MgAg3 in P63/mmc, on the lattice of PdAg3 | TASK | D(E) averaged from about 0.2 eV below to about 0.2 eV above EF 0.222 states/eV per atom
Heusler Co2FeSn | PBEsol+SOC | D(E) averaged from about 0.2 eV below to about 0.2 eV above EF 1.185 states/eV per atom | largest local magnetic moment (spin contribution) 2.900 μB | largest orbital moment magnitude on any atom 0.081 μB
Hf4RhIn in P4/mmm, no. 123 | DFT (r2SCAN) | D(E) averaged from about 0.2 eV below to about 0.2 eV above EF 0.602 states/eV per atom
kotulskite (palladium monotelluride) | HISS | D(E) averaged from about 0.2 eV below to about 0.2 eV above EF 0.414 states/eV per atom | ⟨vF⟩ 7.168 10⁵ m/s
Cd5SSe3Te in R3m, no. 160 | r²SCAN+SOC | D(E) averaged from about 0.2 eV below to about 0.2 eV above EF 0.104 states/eV per atom
Ti7Mo in P4/mmm, no. 123 | DFT (r2SCAN) | D(E) averaged from about 0.2 eV below to about 0.2 eV above EF 1.850 states/eV per atom
YRu2P2 in I4/mmm | DFT (LDA) | D(E) averaged from about 0.2 eV below to about 0.2 eV above EF 0.382 states/eV per atom
PtCuAl2 in Cm | DFT-PBEsol | D(E) averaged from about 0.2 eV below to about 0.2 eV above EF 0.254 states/eV per atom | ⟨vF⟩ 7.776 10⁵ m/s | Voigt–Reuss–Hill shear modulus 42.41 GPa | Hill-averaged Young's modulus 116.4 GPa | orientationally averaged unscreened plasma frequency 5.951 eV | orientationally averaged ρλ figure of merit 13.34 10⁻¹⁶ Ω m²
MgTi2Ir in Fm-3m, no. 225 | optPBE-vdW | D(E) averaged from about 0.2 eV below to about 0.2 eV above EF 1.109 states/eV per atom | ⟨vF⟩ 1.976 10⁵ m/s | Voigt–Reuss–Hill shear modulus 35.12 GPa | Hill-averaged Young's modulus 97.40 GPa | elastic modulus C11 176.6 GPa | elastic modulus C12 126.9 GPa
CsCl-type RhIn in Pm-3m, no. 221 | optB88-vdW | D(E) averaged from about 0.2 eV below to about 0.2 eV above EF 0.665 states/eV per atom | ⟨vF⟩ 3.868 10⁵ m/s
LaNi2P2 in I4/mmm, no. 139, external pressure of 5 GPa | optB88-vdW | D(E) averaged from about 0.2 eV below to about 0.2 eV above EF 0.371 states/eV per atom
Sc3GeSe2 in Immm | optB88-vdW | D(E) averaged from about 0.2 eV below to about 0.2 eV above EF 0.362 states/eV per atom